First-principles data

- cubic AlPd3 (space group Pm-3m): HSE06 calculated energy band gap 0.00 eV